Si2CN4 (Aea2, orthorhombic), Mg dopant on a C site (MgC)
functional: r2SCAN meta-GGA
remark: this charge state isn't settled
distance from the Mg atom to its nearest neighbour, N (charge +3): 2.11 Å
displacement of the Mg atom from the lattice site (charge +3): 2.85 Å
distance from the Mg atom to its nearest neighbour, N (charge +2): 2.12 Å
displacement of the Mg atom from the lattice site (charge +2): 2.77 Å
distance from the Mg atom to its nearest neighbour, N (charge +1): 2.10 Å
displacement of the Mg atom from the lattice site (charge +1): 2.46 Å